First-principles data

At the RPBE level, Ti-vacancy-assisted migration of Ti-site Mn in rock-salt titanium mononitride (Fm-3m) (path: the lowest for long-range travel) (remark: a rival form or path lies close; not checked against measurements) shows a migration volume ΔVm = ∂Em/∂P of 6.8 Å^3, a strain derivative of the migration barrier for biaxial strain in the (001) plane (tensile positive), minimum over orientations of -182 meV/%, a biaxial strain sensitivity of the activation energy for migration, (001) plane, tension positive, signed maximum over orientations of -151 meV/%, a lowest (signed) strain coefficient of the migration energy among orientations, under uniaxial tension along [100] of -86 meV/% and a highest change in migration barrier per unit tensile strain over all orientations, uniaxial stress along [100] of -61 meV/%.

At the HSE level, diffusion of interstitial Al in α-quartz germanium oxide (path: the lowest for long-range travel along one line, charge +3) (remark: a rival form or path lies close; not checked against measurements) shows a migration volume ΔVm = ∂Em/∂P of -2.7 Å^3, a strain derivative of the migration barrier for biaxial strain in the (001) plane (tensile positive) of -5 meV/%, a lowest (signed) strain coefficient of the migration energy among orientations, under uniaxial tension along [100] of -20 meV/% and a highest change in migration barrier per unit tensile strain over all orientations, uniaxial stress along [100] of 12 meV/%.

According to HSE, Sc-vacancy-assisted migration of Sc-site Zr in cubic scandium(III) oxide (Ia-3) (path: the lowest for long-range travel, charge -2) (remark: a rival form or path lies close; not checked against measurements) has a migration volume ΔVm = ∂Em/∂P of -3.5 Å^3, a strain derivative of the migration barrier for biaxial strain in the (001) plane (tensile positive), minimum over orientations of -111 meV/%, a biaxial strain sensitivity of the activation energy for migration, (001) plane, tension positive, signed maximum over orientations of 168 meV/%, a lowest (signed) strain coefficient of the migration energy among orientations, under uniaxial tension along [110] of -89 meV/% and a highest change in migration barrier per unit tensile strain over all orientations, uniaxial stress along [110] of 136 meV/%.

At the GGA-PBEsol level, Zr-vacancy-assisted migration of Zr-site Sn in B1 zirconium mononitride (path: the lowest for long-range travel) (remark: a rival form or path lies close; not checked against measurements) shows a migration volume ΔVm = ∂Em/∂P of 10.2 Å^3, a strain derivative of the migration barrier for biaxial strain in the (001) plane (tensile positive), minimum over orientations of -325 meV/%, a biaxial strain sensitivity of the activation energy for migration, (001) plane, tension positive, signed maximum over orientations of -252 meV/%, a lowest (signed) strain coefficient of the migration energy among orientations, under uniaxial tension along [100] of -136 meV/% and a highest change in migration barrier per unit tensile strain over all orientations, uniaxial stress along [100] of -75 meV/%.

According to r²SCAN, O-vacancy-assisted migration of O-site N in wurtzite beryllia (path: the lowest for long-range travel within one plane, charge -1) (remark: a rival form or path lies close; not checked against measurements) has a migration volume ΔVm = ∂Em/∂P of 4.6 Å^3, a strain derivative of the migration barrier for biaxial strain in the (001) plane (tensile positive) of -140 meV/%, a lowest (signed) strain coefficient of the migration energy among orientations, under uniaxial tension along [100] of -83 meV/% and a highest change in migration barrier per unit tensile strain over all orientations, uniaxial stress along [100] of 9 meV/%.

According to r²SCAN, diffusion of interstitial Cr in cubic indium sesquioxide (path: the lowest for long-range travel, charge +3) (remark: depends on the cell's size; a rival form or path lies close; not checked against measurements) has a migration volume ΔVm = ∂Em/∂P of 5.3 Å^3.